DFT results

ωB97M-V/SMD//B3LYP-D4 with 12 explicit outer waters gives the aqueous [Pb(C$_3$H$_2$O$_4$)(H$_2$O)$_3$] complex (seesaw, singlet, ligand bound by 1 carboxyl O; ligand, in any protonation state: malonate) a sum of IAO charges on the outer-shell water molecules of -0.07 e.